{"formula": "solid Fe(C8H13O3)3 (C8H13O3 has SMILES CC([O-])=CC(=O)OC(C)(C)C)", "case": "molecular crystal, SG P21/c, 4 f.u./primitive cell", "xc": "rev-vdW-DF2", "mean bond length ⟨d(Fe–O)⟩ [angstrom]": 2.022, "nearest C–H distance between neighboring molecules [angstrom]": 2.61, "closest approach of hydrogen atoms in different molecules [angstrom]": 2.05, "nearest O–H distance between neighboring molecules [angstrom]": 2.51}